Simulation summary

## macedonite (lead titanate), Ge_Pb defect
r²SCAN results
distance from the Ge atom to its nearest neighbour, O (charge +2): 1.80 Å
displacement of the Ge atom from the lattice site (charge +2): 1.32 Å
distance from the Ge atom to its nearest neighbour, O (charge +1): 1.91 Å
displacement of the Ge atom from the lattice site (charge +1): 0.80 Å
distance from the Ge atom to its nearest neighbour, O (charge 0): 2.10 Å
displacement of the Ge atom from the lattice site (charge 0): 0.50 Å